Simulation summary

Within PET-OMAD-S (machine-learned potential), TaW2B6 (R-3m) (-0.5% uniaxial strain along [11-20]) (remark: without LO-TO splitting) is found to have a maximum zone-center phonon frequency (no LO-TO splitting) of 890 1/cm.

Within PBEsol, Ta2V2CN3 (Pmm2) (remark: without LO-TO splitting) is found to have a maximum zone-center phonon frequency (no LO-TO splitting) of 661 1/cm.